First-principles data

## rhombohedral PbSnO3 (space group R-3), (11-20)-oriented surface, film 5.5 angstroms in thickness
r2SCAN+rVV10 results
ionization energy: 6.55 eV

## hexagonal SrNiCuSi (space group P-6m2), neutral interstitial O, 32-atom cell, μi = μi(pure element)
DFT (r2SCAN) results
defect formation energy: -4.01 eV

## trigonal Ti2AgAl3 (space group P3m1), (11-20)-oriented surface, film 8.7 angstroms in thickness
DFT (r2SCAN) results
surface energy: 1.42 J/m2

## rhombohedral Ti2Fe3Sb2 (space group R3m)
hybrid DFT (HSE06) results
remark: doubtful: it includes the strain energy of another functional's geometry
energy of formation: 0.01 eV/atom

## zinc-blende HgSe (space group F-43m), Zr atom occupying a Hg lattice site, 1 out of 16
DFT-PBEsol results
calculated gap between filled and empty levels: 0.000 eV

## monoclinic C3N2H4I (space group C2/m), ultrathin sheet, layer count 1
HSEsol results
calculated band gap: 3.71 eV

## trigonal SrCaS2O8 (space group P-3m1), F atom occupying an O lattice site (1-fold site), 1 out of 24
PBE0 results
calculated gap between filled and empty levels: 3.644 eV
net spin moment of the cell: 1 μB
largest spin moment on one atom: 0.231 μB

## Hf2S3Se (space group P3m1)
HSE06+D3(BJ) results
calculated widest gap near the Fermi level: 1.328 eV
calculated gap between filled and empty levels: 1.328 eV

## Ti5FeN6 (space group C2/m), (010) surface, 4.5 Å film
hybrid DFT (HSE06) results
remark: not the ground state
calculated band gap: 0.00 eV

## monoclinic ZrTi2Nb6 (space group C2/m), (010)-oriented surface, film 4.6 angstroms in thickness
DFT (r2SCAN) results
remark: doubtful
density of states within about 0.2 eV of the Fermi level: 1.302 states/eV per atom

## orthorhombic NiTeO4 (space group Imma)
PBEsol+DMFT results
remark: not the ground state
largest lasting moment of a d shell in the paramagnet: 1.876 μB
largest instantaneous moment of a d shell: 1.913 μB

## cubic NaTl2AlF6 (space group Fm-3m), (110)-oriented surface, film 11.7 angstroms in thickness
hybrid DFT (HSE06) results
calculated band gap: 5.17 eV

## chalcopyrite CuBSe2 (space group I-42d)
DFT (r2SCAN) results
bulk modulus: 98 GPa

## tetragonal ScTaGa (space group P4/nmm), (100)-oriented surface, film 9.7 angstroms in thickness
PBEsol+SOC results
surface energy: 2.08 J/m2

## monoclinic Ba2Ag2Al2Ga3Sn (space group C2)
DFT (r2SCAN) results
density of states within about 0.4 eV of the Fermi level: 0.366 states/eV per atom
energy of mixing from BaAgAlGa2 and BaAgAlSn2 in the Imm2 structure: -14.80 meV/atom

## Sb2Te3, Pb atom occupying a Sb lattice site in a sheet, doped with 5.56% lead
DFT (LDA) results
calculated widest gap near the Fermi level: 0.688 eV
calculated gap between filled and empty levels: 0.000 eV

## UMoB4 (space group Cmmm)
DFT (r2SCAN) results
remark: doubtful
volume: 10.6 Å³/atom

## wolframite InTaO4 (space group P2/c), Re atom occupying a Ta lattice site, 1 out of 4
TPSS results
net spin moment of the cell: 2 μB
largest spin moment on one atom: 1.486 μB

## orthorhombic ordered ZrS0.5Se1.5 (space group Pmn21), ultrathin sheet, 2 layers thick
mBEEF results
remark: doubtful
electron affinity: 5.32 eV

## tetragonal MnAl (space group I41/amd), (101)-oriented surface, film 13.2 angstroms in thickness
DFT (r2SCAN) results
remark: doubtful: it includes the strain energy of another functional's geometry
surface energy: 2.18 J/m2

## beta-TeO3, Ti atom occupying a Te lattice site, 1 out of 8
mBJ results
net spin moment of the cell: 2 μB
largest spin moment on one atom: 0.322 μB

## tetragonal ordered Hf0.75Zr0.25C (space group P4/mmm), Ta atom occupying a Hf lattice site (site 1 of 2), 1 out of 12
hybrid DFT (HSE06) results
density of states within about 0.4 eV of the Fermi level: 0.109 states/eV per atom

## Zr2AuC (space group Cmcm), (001) surface, 7.0 Å film
DFT-PBEsol results
work function: 3.97 eV

## Hf8C3N3S2 (space group P-3m1), neutral Hf vacancy (next to 6 N), 48-atom cell, from the pure elements
DFT (r2SCAN) results
defect formation energy: 1.74 eV

## monoclinic CoAl2Si2 (space group C2/m)
hybrid DFT (HSE06) results
density of states within about 0.2 eV of the Fermi level: 0.230 states/eV per atom

## tetragonal Pd5Ni (space group P4/mmm), (101)-oriented surface, film 7.9 angstroms in thickness
DFT (r2SCAN) results
work function: 4.69 eV

## Hf2Zr2N3 (space group C2/m), (110) surface, 9.2 Å film
DFT-PBEsol results
surface energy: 2.57 J/m2

## trigonal Sn3SeTe2 (space group P-3m1), As atom occupying a Se lattice site, 1 out of 4
DFT (r2SCAN) results
remark: doubtful
substitution energy: 0.71 eV

## orthorhombic Sr3MnN3 (space group Cmcm), Zn atom occupying a Mn lattice site, 1 out of 4
r2SCAN+rVV10 results
calculated gap between filled and empty levels: 0.000 eV

## orthorhombic ordered Mg0.5Hg0.5S (space group Pmc21)
SevenNet-0 (machine-learned potential) results
volume: 25.1 Å³/atom

## monoclinic MoReS3Te (space group Pm), ultrathin sheet, layer count 1
rVV10 results
remark: doubtful
work function: 4.07 eV

## Ac2SnAt2, ultrathin sheet
optB86b-vdW results
electron affinity: 4.12 eV